First-principles data

Task: estimate the DFT (r2SCAN) result for Ba2GeO4 [P21/m].
Answer: electron effective mass 0.46 mₑ